1. BaAuSn4 in Cmcm: DFT-r2SCAN states at the Fermi level 0.47 per eV per atom
2. Sr3Ni3Ga8 in Immm: DFT-r2SCAN states at the Fermi level 0.28 per eV per atom